Computed values

Formula; Symmetry; Method; Remark; Energy of formation [eV per atom]; experimental value
monoclinic ZnMoSe4; P2/c, No. 13; DFT (PBEsol); -; -0.22; -
orthorhombic LiCa5Hg5Sn; Imm2, No. 44; r2SCAN+D3(BJ)-ATM; doubtful: it includes the strain energy of another functional's geometry; -0.60; -
monoclinic PdCu4Ag2In2; C2/m, No. 12; DFT (PBEsol); -; -0.05; -
trigonal Nb2Mo2SeTe7; P3m1, No. 156; SevenNet-l3i5 (machine-learned potential); doubtful: it includes the strain energy of another functional's geometry; -0.39; -
monoclinic TeSe2; P2_1, No. 4; RPA@r2SCAN; -; 0.01; -
orthorhombic NaAlSTe; I2_12_12_1, No. 24; r2SCAN meta-GGA; doubtful: it includes the strain energy of another functional's geometry; -1.11; -
InSnBi; Fddd; DFT (PBEsol); -; 0.04; -
cubic Mg3Cu3Bi4; P-43m, No. 215; DFT (PBEsol); -; 0.13; -
triclinic Au2HPSe4; P1, No. 1; MS-PBEl; doubtful: it includes the strain energy of another functional's geometry; 0.02; -
orthorhombic MgRuGa; Amm2, No. 38; DFT (PBEsol); -; -0.22; -
InAs; Cmcm; OFR2; doubtful: it includes the strain energy of another functional's geometry; -0.11; InAs (F-43m): formation enthalpy = -57.8 kJ/mol
orthorhombic Ca2CdTe3; Immm, No. 71; WC; -; -1.15; -
trigonal ZrCo2As2; P-3m1, No. 164; HSE06 hybrid DFT; doubtful: it includes the strain energy of another functional's geometry; -0.40; -
SrMgAl3; I-4m2; SevenNet-0 (machine-learned potential); -; -0.19; -
orthorhombic Pt4NiAl2Si3; Amm2, No. 38; DFT (PBEsol); -; -0.54; -
monoclinic V3Ni2; C2/c, No. 15; DFT (PBEsol); -; -0.07; -
orthorhombic PbCd2SnSe4; Fmmm, No. 69; r2SCAN-L; doubtful: it includes the strain energy of another functional's geometry; -0.57; -
tetragonal V6WFe; P4/mmm, No. 123; RPA@r2SCAN; -; -0.07; -
trigonal Zn2Sn4Se5Te; P3m1, No. 156; DFT (PBEsol); -; -0.36; -
B3 titanium(IV) carbide; -; WC; -; -0.16; TiC (face-centred cubic, Fm-3m): formation enthalpy = -183.8 kJ/mol (298 K)
Mg6RuS6O2; I4/mmm; DFT (PBEsol); -; -1.32; -
rhombohedral Ba2LaTaO6; R-3, No. 148; HSE06 hybrid DFT; -; -3.25; -
tetragonal CdHg4S5; I-4, No. 82; PET-OMAD-S (machine-learned potential); -; -0.28; -
Rb2K2SnBi2; R-3m; r2SCAN meta-GGA; -; -0.29; -